DFT results

Calculations on the conversion of HOCl and SiH4 to HCl and SiH3(OH) in an aqueous medium (undissociated solutes at 1 mol L⁻¹ in pure water, no explicit solvent molecules) with r²SCAN-D4/SMD//B3LYP-D4 (remark: checked against only a few measurements) yield a Gibbs energy of reaction at 25 °C of -326.4 kJ/mol.

Calculations on an adatom of Ni on free-standing monolayer WSe2 (2H) under 2% biaxial compression with r²SCAN+rVV10 yield a most stable charge with Fermi level in mid gap of 0.00 e.

With r²SCAN, we obtain for Si3Ge (P-4m2) with Be on 6.25% of the Ge sites (7.5×10²⁰ cm⁻³) (ordered alloy, periodic array of neutral dopants, at the undoped r2SCAN lattice, no spin-orbit coupling) (remark: the same calculation in HSE06 missed its lab check) an optical effective mass (undoped host with as many holes in rigid bands) of 0.373 m_e and a unscreened plasma energy (undoped host with as many holes in rigid bands) of 2.36 eV.

With transition-state theory on r²SCAN+rVV10, we obtain for one adsorbed Ag atom on a (110)-oriented W substrate compressed by 3% along both in-plane directions (remark: not checked against measurements) a rate per path of hopping in the easiest direction (25 °C) of 2.3e+08 s⁻¹, a rate per path of hopping in the easiest direction (100 °C) of 1.2e+09 s⁻¹, a rate per path of hopping in the easiest direction (250 °C) of 7.1e+09 s⁻¹ and a rate per path of hopping in the easiest direction (400 °C) of 1.9e+10 s⁻¹.

Calculations on a Zn atom (with a share of the trapped electrons; neighbours O at 1.95, 1.98 and 2.03 Å; nearest metal Zn at 2.48 Å; 2.08 Å from the defect) at an O vacancy (charge 0; the missing O was bonded to 1 Ga and 3 Zn; nearest metals Zn at 1.4 Å, Zn at 1.8 Å, Zn at 2.1 Å, Ga at 2.2 Å and Ga at 3.5 Å) in amorphous Ga-Zn-O with Ga:Zn = 1:1 with r²SCAN (remark: such values missed their lab check; a learned potential made the glass) yield a quadrupole coupling C_Q of ⁶⁷Zn of 23.1 MHz and a field-gradient asymmetry η of 0.62.

With transition-state theory on PBEsol with r²SCAN+rVV10's prefactor, we obtain for a single Fe adatom at a square-microfacet (A-type) step on the Re(0001) surface (remark: the same calculation in r2SCAN+rVV10 missed its lab check on barriers) a rate per path of hopping on the terrace (25 °C) of 6.1e+06 s⁻¹, a rate per path of hopping on the terrace (100 °C) of 8.4e+07 s⁻¹, a rate per path of hopping on the terrace (250 °C) of 1.7e+09 s⁻¹ and a rate per path of hopping on the terrace (400 °C) of 8.7e+09 s⁻¹.

Calculations on the aqueous conversion of [VO(NH2OH)(H2O)4]²⁺ (distorted octahedral, doublet, ligand bound by 1 O on N, protonated at amine N) to [VO(NH2OH)(H2O)3]²⁺ (trigonal bipyramidal, doublet, ligand bound by 1 O on N, protonated at amine N) (balanced by liquid water; ligand, in any protonation state: hydroxylamine) with r²SCAN-D4/SMD//B3LYP-D4 with no outer waters (remark: not checked against measurements) yield a standard Gibbs energy change at 25 °C of 13.4 kJ/mol.

With RPBE on rescaled r²SCAN geometries, we obtain for an isolated [0001] nanowire with a diameter of 1.01 nm, made of NbSi2 (P6222) (Nb12Si24 per period, 36 atoms in total) (remark: partly reconstructed from the ideal cut; functionals differ widely on its moments; its moments gain little, and may vanish with more k-points) a largest atomic magnetic moment of 0.00 μB.